DFT results

## MgZrPdZn (F-43m), (110) surface, 18.3 Å film
DFT (r2SCAN) results
specific surface energy: 1.5 J/m²

## AsP (P2_1/m, monoclinic), two-dimensional crystal, 1L
r2SCAN+D3(BJ) results
E_vac − E_VBM: 5.8 eV

## AgPd5Si (P4/mmm, tetragonal), Pt_Pd (12-fold site), sublattice concentration 1/20
DFT (r2SCAN) results
electronic DOS in a window of about ±0.4 eV centered on the Fermi energy: 0.492 states/eV per atom

## Mo2S7TeTi2 (P3m1, trigonal), Mo_Ti^{0} (6-fold site), supercell of 36 atoms
rVV10 results
remark: doubtful: the cell isn't fully relaxed
electronic DOS in a window of about ±0.4 eV centered on the Fermi energy: 0.413 states/eV per atom
near-EF spin polarization: 11.96 %
total spin magnetic moment of the cell: 2.125 μ_B
maximum site-projected spin moment: 0.307 μ_B

## CoGa2(100) (I4/mmm, tetragonal), 7.9 Å thick
DFT (r2SCAN) results
calculated band-gap energy: 0.0 eV

## Fe4Co3Pd (I4/mmm)
DFT (r2SCAN) results
remark: doubtful: it relaxed to a cell whose proportions differ from the given one's by over 8%
bulk modulus B: 187 GPa

## Ge2IrTi2(100) (P4/mnc, tetragonal), 12.8 Å thick
PET-OMat-S (machine-learned potential) results
specific surface energy: 1.4 J/m²

## Co4Rh3Ru5 (P3m1, trigonal), Cu_Co (next to 6 Co, 3 Rh and 3 Ru), with 6.25% copper
DFT-PBEsol results
unit-cell parameter a: 2.650 Å
cell length c: 24.79 Å
average distance from the dopant site to its 12 nearest neighbors: 2.611 Å
relative change in volume per atom: 0.251 %

## Sc3InAl3N7 (Cm), Pb substituting for Sc (site 3 of 3), 1 in 9
hybrid DFT (HSE06) results
remark: doubtful: it includes the strain energy of another functional's geometry
substitution energy E_sub: 8.4 eV

## AlAs3In5Sb3 (Pm, monoclinic), H_i^{0}, 24-atom host supercell, chemical potentials taken from the elemental phases
DFT (LDA) results
remark: doubtful: it includes the strain energy of another functional's geometry
energy of formation: 1.0 eV

## CaMgGa2 (P4/mmm)
HSE12 results
electronic DOS in a window of about ±0.4 eV centered on the Fermi energy: 0.260 states/eV per atom

## Cd5Se3Te3Zn (P3m1, trigonal), P_Te (site 2 of 3), sublattice concentration 1/9
MACE-MPA-0 (machine-learned potential) results
substitution energy E_sub: 1.1 eV

## SrAg2GaSi (I4mm), (100) surface, 4.4 Å film
HISS results
work function φ: 3.5 eV

## CaPb2Te3, thin film exposing the (010) face, approximately 10 Å thick
HISS results
calculated band-gap energy: 1.6 eV

## Ca2PtAu (P4/mmm), (110) surface, 12.4 Å film
DFT (LDA) results
remark: doubtful
electronic DOS in a window of about ±0.2 eV centered on the Fermi energy: 0.453 states/eV per atom

## SrVAlS4 (P4/nbm)
DFT (r2SCAN) results
formation energy: -1.6 eV per atom

## VW3 (Fm-3m, cubic)
DFT (r2SCAN) results
volume per atom: 15 Å3/atom

## Hf4Pt4ZnCd3 (P-1)
PET-OMat-S (machine-learned potential) results
volume per atom: 19 Å3/atom

## MnNi3 (P6_3/mmc, hexagonal)
optB88-vdW results
electronic DOS in a window of about ±0.4 eV centered on the Fermi energy: 1.361 states/eV per atom
near-EF spin polarization: 8.97 %
maximum site-projected spin moment: 3.010 μ_B
measured: MnNi3 (phase not stated): ordered moment 3.2 μB (for Mn, ordered alloy, approximate, neutron diffraction and magnetization)

## Hf6NiTe2 (P31m, trigonal), Te_i^{0}, supercell of 27 atoms
DFT (r2SCAN) results
largest host-atom relaxation distance: 2.501 Å

## Au4InSrZn(100) (I-4m2, tetragonal), 10.6 Å thick
HISS results
remark: doubtful: it includes the strain energy of another functional's geometry
specific surface energy: 0.8 J/m²

## PdAu2Sn4 (C2/m), (110) surface, 7.8 Å film
hybrid DFT (HSE06) results
work function φ: 4.3 eV

## Al2Fe3Si3 (P-1, triclinic)
DFT (LDA) results
calculated HOMO-LUMO energy gap ΔEHL: 0.188 eV

## TiVRuSn (F-43m), (110) surface, 6.7 Å film
r2SCAN+D3(BJ) results
electronic DOS in a window of about ±0.2 eV centered on the Fermi energy: 0.482 states/eV per atom
near-EF spin polarization: 66.27 %
maximum site-projected spin moment: 2.585 μ_B